Calculated properties

crystal	case	theory	remark	result
HF₂⁻ attack on a SiF₃-OSi(OH)₃ cluster representing SiO₂ with Si–O bond rupture in aqueous medium	no further explicit waters, etchant at 1 mol/L, associative path	DLPNO-CCSD(T)/CBS//B3LYP-D4 plus ωB97M-V/SMD solvation	this method missed its lab check; the change with temperature is unreliable; with so few waters the barrier may be far off	log10 of the Eyring rate per bond in s⁻¹ (80 °C, 1 mol/L of etchant) 2.9
aqueous oxidation of the Ge-H bond of Ge(GeH3)3-H (a cluster model of germanium) by H2O2 with F⁻	3 additional explicit water molecules, 1 M preassociated etchant, single-step oxidation	ωB97M-V/C-PCM//B3LYP-D4	this method missed its lab check; the change with temperature is unreliable; B3LYP-D4 and ωB97M-V disagree, so the saddle may be misplaced; probably too high, as this functional overestimates saddles with a long O-O bond; ωB97M-V's barriers for Ge and SiGe are far above those from measured etch rates	log10 of the Eyring rate per bond in s⁻¹ (80 °C, 1 mol/L of preassociated etchant) -12.9
aqueous cleavage of the Si-C bond of Si(OH)2F-CH2SiH3 (a cluster model of SiC or SiCO) by HF with H3O⁺	explicit solvation by 3 extra waters, 1 molar etchant in preassociated form, associative channel	PBE0-D3(BJ)/SMD//B3LYP-D4	this method missed its lab check; the change with temperature is unreliable	log10 of the Eyring rate per bond in s⁻¹ (80 °C, 1 mol/L of preassociated etchant) -11.3
Ge-Ge bond breaking by HF in aqueous germanium etching (cluster model Ge(GeH₃)(OH)₂-GeH₃)	no added explicit water, 1 mol L⁻¹ etchant, direct reaction path bypassing any adduct	LC-ωPBE-D3(BJ)/SMD//B3LYP-D4	this method missed its lab check; the change with temperature is unreliable; ωB97M-V's barriers for Ge and SiGe are far above those from measured etch rates	log10 of the Eyring rate per bond in s⁻¹ (80 °C, 1 mol/L of etchant) -14.5
the aqueous cleavage of the Si-Si bond of Si(SiH3)(OH)2-SiH3 (a cluster model of silicon) by F⁻	1 further explicit water, etchant at 1 mol/L, associative path	PBE0-D3(BJ)/SMD//B3LYP-D4	this method missed its lab check; the change with temperature is unreliable; with so few waters the barrier may be far off	log10 of the Eyring rate per bond in s⁻¹ (80 °C, 1 mol/L of etchant) 8.6
H₂F₃⁻-induced Si–O scission of Si(NH₂)₂(OH)-OSiH₃ (SiON cluster model) in water	3 additional explicit water molecules, 1 M etchant, associative mechanism	LC-ωPBE-D3(BJ)/SMD//B3LYP-D4	this method missed its lab check; the change with temperature is unreliable; probably overstates the barrier, as another protonated group would leave first	log10 of the Eyring rate per bond in s⁻¹ (80 °C, 1 mol/L of etchant) -1.4
breaking of the Ti-O bond in a cluster model of TiO₂, Ti(OH)₃-OTi(OH)₃, on reaction with F⁻ in the aqueous phase	2 additional explicit H₂O, etchant at 1 mol L⁻¹, path starting with binding of the new group at the metal center	PBE0-D3(BJ)/SMD//B3LYP-D4	this method missed its lab check; the change with temperature is unreliable; the metal has fewer neighbors than in many solids, so may react far more easily than its film; the metal may hold too few waters; ωB97M-V's barriers on metals are below measured ones; forms with a further bridge, which can be much lower, were left out	log10 of the Eyring rate per bond in s⁻¹ (80 °C, 1 mol/L of etchant) 7.2
the aqueous cleavage of the Ti-O bond of Ti(OH)3-OTi(OH)3 (a cluster model of TiO2) by HF	6 further explicit waters, etchant at 1 mol/L, a path on which the metal first binds the new group	LC-ωPBE-D3(BJ)/SMD//B3LYP-D4	this method missed its lab check; the change with temperature is unreliable; the metal has fewer neighbors than in many solids, so may react far more easily than its film; the metal may hold too few waters; ωB97M-V's barriers on metals are below measured ones; forms with a further bridge, which can be much lower, were left out	log10 of the Eyring rate per bond in s⁻¹ (80 °C, 1 mol/L of etchant) 8.3
the aqueous cleavage of the Ge-Ge bond of Ge(OGeH3)(GeH3)2-GeH3 (a cluster model of germanium under its native oxide) by water	3 further explicit waters, in pure water, associative path	r2SCAN-D4/SMD//B3LYP-D4	this method missed its lab check; the change with temperature is unreliable; ωB97M-V's barriers for Ge and SiGe are far above those from measured etch rates	log10 of the Eyring rate per bond in s⁻¹ (80 °C, in pure water) -8.4; log10 of the Eyring rate per bond in s⁻¹ (160 °C, in pure water) -6.1
the aqueous cleavage of the Si-O bond of SiF3-OTi(OH)3 (a cluster model of a silicate of Ti) by HF	3 further explicit waters, etchant at 1 mol/L, associative path	r2SCAN-D4/SMD//B3LYP-D4	this method missed its lab check; the change with temperature is unreliable; the metal has fewer neighbors than in many solids, so may react far more easily than its film; the metal may hold too few waters; forms with a further bridge, which can be much lower, were left out	log10 of the Eyring rate per bond in s⁻¹ (80 °C, 1 mol/L of etchant) 6.4
the aqueous cleavage of the Si-O bond of Si(OH)3-OC2H5 (a cluster model of deposited SiO2) by water (helped by H3PO4)	3 further explicit waters, etchant at 1 mol/L, associative path	LC-ωPBE-D3(BJ)/SMD//B3LYP-D4	this method missed its lab check; the change with temperature is unreliable	log10 of the Eyring rate per bond in s⁻¹ (80 °C, 1 mol/L of etchant) 0.9; log10 of the Eyring rate per bond in s⁻¹ (160 °C, 1 mol/L of etchant) 1.0
aqueous cleavage of the B-O bond of [BF3-OH]⁻ by HF with H3O⁺	3 more waters included explicitly, 1 mol dm⁻³ etchant with its components already associated, proceeds directly with no adduct	ωB97M-V/C-PCM//B3LYP-D4	this method missed its lab check; the change with temperature is unreliable	log10 of the Eyring rate per bond in s⁻¹ (80 °C, 1 mol/L of preassociated etchant) 1.8
the aqueous cleavage of the Si-Si bond of SiH2(SiH3)-SiH3 (a cluster model of silicon) by HF2⁻	2 further explicit waters, etchant at 1 mol/L, associative path	r2SCAN-D4/SMD//B3LYP-D4	this method missed its lab check; the change with temperature is unreliable	log10 of the Eyring rate per bond in s⁻¹ (80 °C, 1 mol/L of etchant) -2.9
In-O bond breaking by H2O in the water-solvated InF₂(H₂O)-OIn(OH)₂(H₂O) cluster model of In₂O₃	model with 3 extra explicit waters, bond hydrolysis in pure water	r2SCAN-D4/SMD//B3LYP-D4	this method missed its lab check; the change with temperature is unreliable; the metal has fewer neighbors than in many solids, so may react far more easily than its film; the metal may hold too few waters; ωB97M-V's barriers on metals are below measured ones; forms with a further bridge, which can be much lower, were left out	log10 of the Eyring rate per bond in s⁻¹ (80 °C, in pure water) 6.6; log10 of the Eyring rate per bond in s⁻¹ (160 °C, in pure water) 7.7
Si-O bond breaking by H2O in the water-solvated SiF₃-OSi(OH)₃ cluster model of SiO₂	neat H₂O, associative path, 4 added explicit H₂O	r2SCAN-D4/SMD//B3LYP-D4	this method missed its lab check; the change with temperature is unreliable	log10 of the Eyring rate per bond in s⁻¹ (80 °C, in pure water) 6.8; log10 of the Eyring rate per bond in s⁻¹ (160 °C, in pure water) 6.1
Si–Ge bond oxidation by aqueous H₂O₂/HF in the Si(GeH₃)₃-GeH₃ cluster model of SiGe	3 additional explicit water molecules, 1 M preassociated etchant, single-step oxidation	PBE0-D3(BJ)/SMD//B3LYP-D4	this method missed its lab check; the change with temperature is unreliable; ωB97M-V's barriers for Ge and SiGe are far above those from measured etch rates	log10 of the Eyring rate per bond in s⁻¹ (80 °C, 1 mol/L of preassociated etchant) -8.5